First-principles data

r2SCAN gives Sc3AgN (C2/c, no. 15) a lowest antisite pair formation energy of 3.93 eV.
r2SCAN predicts that GdNi$_3$AlB (P6/mmm) has a magnetic moment per atom of 1.29 μ_B/atom.
r²SCAN+rVV10 predicts that Mg$_8$Cd$_{16}$Zn$_7$MoSe$_{32}$ (C2) has a modulus of elasticity in shear of 17 GPa and an elastic modulus (E) of 45 GPa.
the study of adsorption in HSE06 (starting from r²SCAN+rVV10's structures) predicts that the (100) surface plane of AuAsTe (C2/m) has a Cl adsorption energy (HSE06) of 0.76 eV.
r²SCAN+rVV10 gives ordered AlSb$_{0.25}$P$_{0.75}$ (Amm2) a magnetic moment per atom of 0.00 μ_B/atom.
r2SCAN gives the (100) surface plane of CaAl$_2$O$_4$-II a γ$_{surf}$ of 1.35 J m⁻².
r²SCAN+rVV10 gives the (100) surface plane of Hg$_2$Sn$_3$S$_8$ (C2/m) an ionization potential (IP) of 6.41 eV.
r2SCAN predicts that the (001) surface plane of CaIr$_2$GaGe (P4/nmm) (remark: on the Ca side of (001), next to Ca and Ir) has a kinetic barrier to dissociation of surface-bound N$_2$ with the r2SCAN meta-GGA of 1.19 eV, a r²SCAN barrier height E$_b$ for dissociative chemisorption of gaseous N$_2$ of 0.93 eV, a dissociative chemisorption energy of N$_2$ with fragments on neighbouring sites at the r²SCAN level of -0.37 eV and a DFT-r2SCAN transition-state energy for bond cleavage in N$_2$ of 0.934 eV.
HSE06 gives CsTaS$_3$ (P6$_3$mc) a computed minimum direct band gap of 1.18 eV and a computed E$_g$^SOC of 1.18 eV.
r2SCAN gives Li4Sn3Se8 (C2/m) a density ρ of 5.01 g/cm3, an energy relative to competing phases of 57 meV/atom and a cohesive energy of 3.22 eV per atom.
r2SCAN predicts that Sc17CrIr6O36 (P1) has a density ρ of 6.05 g/cm3, an energy relative to competing phases of 85 meV/atom and a cohesive energy of 6.58 eV per atom.
r2SCAN gives the (100) surface of CeZn2Al2 (I4/mmm) a γ$_{surf}$ of 1.35 J m⁻².
r²SCAN+rVV10 gives RbCaAs (P4/nmm) a magnetic moment per atom of 0.00 μ_B/atom.
r²SCAN+rVV10 predicts that C$_4$O$_2$N$_{10}$ (P2$_1$/c) has an incompressibility of 9 GPa.
r2SCAN predicts that Dy$_2$RuSi$_2$ (C2/m) has an incompressibility of 110 GPa.
r²SCAN+rVV10 predicts that Ba$_3$SrZr$_4$O$_{12}$ (I4/mmm) has an E$_f$ of -3.65 eV per atom.
r2SCAN gives Sc$_5$Hf$_3$N$_8$ (R$\bar{3}$m) a r2SCAN full-QHA average linear CTE at 300 K of 7.0 ppm/°C and a r²SCAN fraction of the positive part of CTE(300 K) compensated by modes with γ$_i$ < 0 of 0.00 %.
the Wannier-Mott model (on r²SCAN's masses and permittivity) gives AgZn$_3$InS$_5$ (P1) (remark: by the Wannier-Mott model) a computed exciton binding energy included in the optical gap of 0.06 eV.
r2SCAN predicts that KNa2GdBr6 (R3, no. 146) has an incompressibility of 17 GPa.
r2SCAN gives BaCaSn (Pnma) an E$_f$ of -0.82 eV per atom.
r²SCAN with independent particles and HSE06's gap, where absorption reaches 1 per μm predicts that TiSn$_2$O$_6$ (P4$_2$/mnm) (gap: HSE06, wavelength: 589, thickness: 500) (remark: 0.89 eV above the gap) has an absorption onset (α = 1 μm⁻¹) of 4.43 eV.
HSE06 gives LaMgB$_3$O$_7$ (Cmme) a computed minimum direct band gap of 6.10 eV and a computed E$_g$^SOC of 6.09 eV.
RPBE gives the (001) surface of W2B (I4/mcm) an E$_{ads}$ of CO (RPBE) of -2.06 eV, an E$_{ads}$ of COOH (RPBE) of -1.78 eV and a ΔE_CO* − ΔE_COOH* calculated with RPBE of -0.28 eV.
r2SCAN gives Sc12Co6Te (Im-3) a modulus of elasticity in shear of 35 GPa and an elastic modulus (E) of 90 GPa.